When the reaction O-H* + HfCp2Me2 → O-Hf(C5H5)2Me* + CH4 (HfCp2Me2 = bis(cyclopentadienyl)dimethylhafnium) at a full inhibitor layer of acetylacetone (enol) (bound by Hacac + OH* → C5H7O2* + H2O; 3.3 per nm²) on amorphous HfO₂ surface with an OH density of 6.7 nm⁻² (1.19 nm² periodic slab model) is calculated with ωB97M-V//r2SCAN+rVV10 (remark: not checked against measurements; a surface atom is drawn up, over an unknown barrier; an unconfirmed saddle; one patch of a glass that a learned potential made), the transition-state level, with the zero of energy at the separated reactants is 1.89 eV, the activation energy from the adsorbed state is 2.64 eV and the ΔETS = ETS(with inhibitor) − ETS(without inhibitor), best site on each surface is 2.22 eV.
When an In atom (with a share of the trapped electrons; neighbours O at 2.11, 2.20 and 2.20 Å; nearest metal Zn at 2.87 Å; 3.75 Å from the defect) at an O vacancy holding one H (charge -1; as H on metal; the missing O was bonded to 1 In and 2 Ga; nearest metals Ga at 1.7 Å, Ga at 1.8 Å, In at 2.5 Å, Ga at 3.4 Å and Zn at 3.4 Å) in amorphous InGaZnO4 (cooled at 270 K/ps) is calculated with DFT (r2SCAN) (remark: such values missed their lab check, which had only other elements; a learned potential made the glass; metals trap two of the electrons, and in HSE06 such forms are almost never as stable as charge +1; includes a lasting rearrangement of the glass), the C_Q(¹¹⁵In) is -346 MHz and the asymmetry parameter η of the electric field gradient tensor is 0.38.
We ran transition-state theory on optB88-vdW//r2SCAN+rVV10 on (cyclopentadienyl)tris(dimethylamido)hafnium adsorbed on a full inhibitor layer of methanethiol (bound by MeSH → CH3S* + ½ H2; 6.3 per nm²), less one molecule per cell, on bare Ru(0001) (1.57 nm² cell) (remark: not checked against measurements; with estimated vibrations) and found that its Arrhenius desorption activation energy of the intact molecule at 250 °C is 0.77 eV, its 150 °C rate constant for desorption as the intact molecule, as log10(k/s⁻¹) is 9.9, its 250 °C rate constant for desorption as the intact molecule, as log10(k/s⁻¹) is 11.7 and its 350 °C rate constant for desorption as the intact molecule, as log10(k/s⁻¹) is 12.9.
We ran PBE0-D3(BJ)//ωB97X-D3(BJ) on the gas-phase dissociative electron attachment e⁻ + ZrCp(OH) → ZrCp⁻ + OH (remark: not checked against measurements) and found that its reaction threshold energy from thermochemistry at 0 K is 4.83 eV.
When the gas-phase dissociation ZnF(acac) → ZnF + acac (acac: acetylacetonato) is calculated with r2SCAN-D4//ωB97X-D3(BJ) (remark: not checked against measurements), the ΔE_diss(0 K) is 4.00 eV.
We ran DFT (r2SCAN) on an O atom (bonded to 1 In and 2 Ga at 1.83 to 2.22 Å) in amorphous ternary oxide containing indium and gallium in a mole ratio of 1 to 1 (quenched structure 3, no defects) (remark: such values missed their lab check; a learned potential made the glass) and found that its ¹⁷O NMR quadrupolar coupling parameter C_Q is 5.75 MHz and its asymmetry parameter η of the electric field gradient tensor is 0.06.
We ran LAK on r2SCAN geometries on an O atom (bonded to 4 Zn; 3.28 Å from the defect) at an O vacancy holding two H (charge +2; as one H on metal and a hydroxyl; the missing O was bonded to 1 Ga and 2 Zn; nearest metals Ga at 1.8 Å, Zn at 1.9 Å, Zn at 2.9 Å, Ga at 3.3 Å and Zn at 3.4 Å) in amorphous In-Ga-Zn oxide (In:Ga:Zn = 1:1:4) (remark: such values missed their lab check; a learned potential made the glass) and found that its ¹⁷O NMR quadrupolar coupling parameter C_Q is 1.31 MHz.
We ran rev-vdW-DF2 on the reaction NiCp2(g) + SiH3N(CH3)2(g) → NiSi(s) + 2 CpH(g) + CH3NCH2(g) + H2(g) (remark: this method missed its lab check, putting depositions too far uphill) and found that its electronic energy change of the reaction, ΔE is -0.64 eV, its free energy of reaction, ΔGr, at 200 °C and a partial pressure of 1 bar for each gas is -1.98 eV, its free energy of reaction, ΔGr, at 300 °C and a partial pressure of 1 bar for each gas is -2.24 eV and its free energy of reaction, ΔGr, at 400 °C and a partial pressure of 1 bar for each gas is -2.50 eV.
We ran hybrid DFT (HSE06) on interstitial B in α-Si3N4 [P31c] (remark: a lower state may be missing; the host's gap may be too narrow; this method missed its lab check) and found that its ε(+3/+2) − Ev is 1.61 eV, its Ec − ε(+3/+2) is 4.52 eV, its ε(-1/-3) − Ev is 4.05 eV and its Ec − ε(-1/-3) is 2.09 eV.
We ran DFT (r2SCAN) on interstitial N at the 90° Shockley partial in Si [Fd-3m] (Burgers vector 1/6⟨112⟩, line along ⟨110⟩, glide plane (111), core structure: glide set, with the single-period reconstruction, one defect per 15.4 Å of line) (remark: this method missed its lab check) and found that its dislocation binding energy for a Fermi level 0.08 eV above the valence band maximum, positive if attractive is 2.09 eV and its dislocation binding energy for a Fermi level 0.59 eV above the valence band maximum, positive if attractive is 2.39 eV.
We ran DFT (r2SCAN) on phosphorus trapped by the ruthenium vacancy in cubic RuAl [Pm3̄m] (P coordinated by 7 Ru and 4 Al, one Al displaced from its lattice site onto the Ru sublattice) (remark: not checked against measurements) and found that its Eb of interstitial P to the vacancy (no ZPE, Eb > 0 for attraction) is 4.81 eV and its interstitial P–vacancy binding energy including zero-point energy (positive = attractive) is 4.86 eV.
We ran r2SCAN-D4//ωB97X-D3(BJ) on gaseous SiCl2 (name: silicon dichloride) (remark: this method's mean absolute error is over its lab check's limit) and found that its ionization energy without geometry relaxation is 9.79 eV and its adiabatic electron affinity (EA_a) is 1.34 eV.
We ran CCSD(T)//ωB97X-D3(BJ) on the electron-induced loss of a singly charged bromine cation from gas-phase NFBr₂ leaving neutral NFBr and 2 free electrons (remark: not checked against measurements) and found that its reaction threshold energy from thermochemistry at 0 K is 12.83 eV.
We ran ωB97M-V//ωB97X-D3(BJ) on the gas-phase reaction MoOF4 + Si(OH)3(Si(OH)3) → MoO(Si(OH)3)F3 + SiF(OH)3 (second reactant: a molecular model of an oxygen vacancy, which is an Si-Si bond; surface modeled: silica) (remark: not checked against measurements) and found that its ΔH_rxn at 298 K is -97.5 kJ mol⁻¹, its ΔGr at 1 bar and 100 °C is -107.4 kJ mol⁻¹, its ΔGr at 1 bar and 200 °C is -110.2 kJ mol⁻¹, its ΔGr at 1 bar and 300 °C is -113.1 kJ mol⁻¹ and its ΔGr at 1 bar and 400 °C is -115.9 kJ mol⁻¹.
When the etch step *Ti + *OH + HBr(g) → *Ti-Br + H2O(g) (HBr turning OH into H2O; once the site has reacted with 1 HBr) on clean anatase TiO₂(101) surface (lateral cell size: 1.16 nm²) is calculated with r2SCAN+rVV10, the final-state length of the newly formed Ti–Br bond is 2.46 Å.
When a Ga atom (bonded to 4 O; 2.95 Å from the defect) at an O vacancy (charge 0; the missing O was bonded to 4 Zn; nearest metals Zn at 1.5 Å, Zn at 1.5 Å, Zn at 1.8 Å, Ga at 2.9 Å and Zn at 3.0 Å) in amorphous Ga-Zn oxide (Ga:Zn = 1:2) is calculated with HSE06 on r2SCAN geometries (remark: such values missed their lab check; a learned potential made the glass), the gallium-71 quadrupolar coupling C_Q is -11.2 MHz.
When an O atom (bonded to 2 In and 2 Zn at 1.99 to 2.19 Å) in amorphous ternary oxide containing indium and zinc in a mole ratio of 1 to 3 (quenched structure 4, no defects) is calculated with r2SCAN with semicore states (remark: such values missed their lab check; a learned potential made the glass), the ¹⁷O NMR quadrupolar coupling parameter C_Q is 1.55 MHz.
When a Bi_Y center in cubic Y₂O₃ [Ia3̄] (Wyckoff 8a site, 6-fold coordinated by O, mean neighbour distance 2.28 Å) is calculated with DD-RSH-CAM, the shortest Bi–O bond length, q = +2 is 2.10 Å, the Bi dopant offset from the lattice site at q = +2 is 0.00 Å, the shortest Bi–O bond length, q = 0 is 2.35 Å, the Bi dopant offset from the lattice site at q = 0 is 0.00 Å, the shortest Bi–O bond length, q = -2 is 2.31 Å and the Bi dopant offset from the lattice site at q = -2 is 0.77 Å.
When Bi replacing Al in zinc blende AlAs is calculated with DD-RSH-CAM, the shortest Bi–As bond length, q = +2 is 2.68 Å, the Bi dopant offset from the lattice site at q = +2 is 0.11 Å, the shortest Bi–As bond length, q = +1 is 2.72 Å, the Bi dopant offset from the lattice site at q = +1 is 0.03 Å, the shortest Bi–As bond length, q = 0 is 2.74 Å and the Bi dopant offset from the lattice site at q = 0 is 0.19 Å.
We ran ωB97X-D3(BJ) on the gas-phase abstraction Si(CH3)3(N(CH3)2) + H → Si(CH3)3(N(CH2)(CH3)) + H2 and found that its distance between the two newly bonded H atoms in the second product is 0.76 Å and its MBO(H–H) for the new bond in product 2 is 1.00.
We ran hybrid DFT (HSE06) on Cu_i (within the layer) in free-standing single-layer InSe (remark: the same atoms are lower as another defect; a carrier spreads over the cell; such sites, shapes and spins missed their lab check) and found that its total spin magnetisation (q = 0) is 1 μ_B, its nearest-neighbor Cu–Se distance in charge state 0 is 2.38 Å and its QB(Cu) at q = 0 is 0.16 e.
When monoclinic RhBi₂ [P2₁/c] (relaxed using the r2SCAN functional, b the shortest axis and c the longest) is calculated with hybrid DFT (HSE06), the ⟨vF⟩ is 5.85 ×10⁵ m/s.
When ZrNiAl-type YPdAl (cell and coordinates from the r²SCAN meta-GGA) is calculated with HSE06 + Boltzmann transport with a constant mean free path (remark: the same calculation in r2SCAN missed its lab check; may not be converged; so anisotropic that a polycrystal's value can lie far from the mean), the apparent charge-carrier density from the modulus of the mean Hall constant at 295 K is 7.64 ×10²² cm⁻³ and the Hall mobility per nm of mean free path at 295 K is 0.632 cm²/(V s).
When a surface W atom (bonded to H and 10 W, and to S of the adsorbate; level with the adsorbate-free surface's top heavy atom) beside reacted BuSH (split into C4H9S (on W) and H (on W)) on clean W(110) (at a coverage of 0.88/nm²) is calculated with r2SCAN on r2SCAN+rVV10 geometries (remark: other products may be lower), the ground-state QTAIM charge of W is 0.30 e and the Bader charge on W in the core-hole state, including the charge of the hole is -0.28 e.
When perovskite BaTiO₃ with 2 Y substituting for Ti and 1 O vacancy per 8 formula units (most favorable arrangement found, cell and ions relaxed, space group P1, pseudo-cubic axes with a ≤ b ≤ c, monodomain fixed-strain response at 0 K) is calculated with DFT-LDA (remark: the same calculation in r2SCAN+rVV10 missed its lab check), the dielectric constant along c between fields of ±1 MV/cm is 29.0, the field-induced polarisation along c at 1 MV/cm, stiffer sense is 2.38 μC/cm2, the energy storage density at 1 MV/cm in the stiffer direction along the c axis is 1.18 J/cm³, the polarization change ΔP from 0 to 1 MV/cm along the softer of the ±c directions is 2.57 μC/cm2 and the U_stored (E = 1 MV/cm, E ∥ c, softer polarity) is 1.31 J/cm³.
We ran ωB97X-D3(BJ) on gaseous SiBr2I2⁺ (doublet, rearranged, cation of: dibromodiiodosilane) and found that its E_ZPE is 0.133 eV, its lowest normal-mode frequency (harmonic) is 62 cm^-1 and its maximum harmonic vibrational wavenumber is 575 cm^-1.
We ran DFT (PBEsol) on tetragonal WSi₂ and found that its cell length a is 3.203 Å and its unit-cell edge length c is 7.816 Å. In the lab, it shows a = 3.212, c = 7.88 Å (tetragonal).
When the gas-phase reaction AlH2(NiPr2) → AlH3 + iPrN=CMe2 is calculated with CCSD(T)//PBE0-D3(BJ) (remark: not checked against measurements; the saddle lies below the separated products), the Δ‡H at 298 K (one step) is 130.4 kJ mol⁻¹.
When gaseous SiCl(NH2)3 (name: triaminochlorosilane) is calculated with ωB97M-V//ωB97X-D3(BJ) (remark: not checked against measurements; the ion is at best metastable), the EA_ad (anion is a loosely bound fragment complex) is -0.94 eV and the vertical detachment energy of the anion (weakly bound fragments) is 3.05 eV.
When Sn-alloyed polar Pca2₁ HfO₂ with Sn on 12.5% of cation sites (zero pressure, one Hf₂₈Sn₄O₆₄ SQS) is calculated with hybrid DFT (HSE06) (remark: not checked against measurements), the mean electronic dielectric constant is 4.38.
When polar orthorhombic (Pca21) HfO2 with Al on 12.5% of the cation sites and compensating vacancies on 3.12% of the O sites, with the dopants clustered on neighbouring sites (stress-free, Hf28Al4O62 cell, single domain, axis 1 the long one and 3 along the polarization as counted from fluorite) is calculated with hybrid DFT (HSE06) (remark: not checked against measurements), the 33 component of the piezoelectric stress tensor e is -1.44 C/m², the 31 component of the piezoelectric stress tensor e is -1.76 C/m², the 32 component of the piezoelectric stress tensor e is -1.04 C/m², the 15 component of the piezoelectric stress tensor e is -0.30 C/m² and the 24 component of the piezoelectric stress tensor e is 0.39 C/m².
We ran r2SCAN+rVV10//rev-vdW-DF2 on the reaction SiHN(C(CH3)(NCH3))(CH3)* → SiN(C(CH3)(NCH3))(CH3)* + H* on Cu(111) (remark: the same calculation in rev-vdW-DF2 missed its lab check) and found that its intrinsic activation energy of the surface step, from the adsorbed reactant is 0.39 eV.